First-principles data

At the DFT-r2SCAN level, Ba2 N2 O11 Ti6 [Cm] shows an E_above_hull of 16 meV per atom, a cohesive energy E$_{c}$ of 6.57 eV per atom and a density of 4.73 g/cm3.

According to r2SCAN+rVV10, As1 Ba4 Se3 [I4/mmm] has a Se 4p orbital occupancy per atom of 5.5 and a Se 4p-band center vs. E$_{F}$ (occupied states) of -1.32 eV.

According to r2SCAN+rVV10, Mg1 Sb2 Sr1 [Pnma] has an intensity reflection coefficient at 450 nm of 35 %, an intensity reflection coefficient at 550 nm of 33 %, an intensity reflection coefficient at 633 nm of 38 % and an intensity reflection coefficient at 650 nm of 40 %.

According to DFT-r2SCAN, Al1 Au2 Sn1 [P2$_{1}$/m] has an imaginary dielectric function ε$_{2}$ (interband only) at 0.5 eV of 104, an imaginary dielectric function ε$_{2}$ (interband only) at 0.75 eV of 84, an imaginary dielectric function ε$_{2}$ (interband only) at 1 eV of 65, an imaginary dielectric function ε$_{2}$ (interband only) at 1.25 eV of 48, an imaginary dielectric function ε$_{2}$ (interband only) at 1.5 eV of 39 and an imaginary dielectric function ε$_{2}$ (interband only) at 2 eV of 25.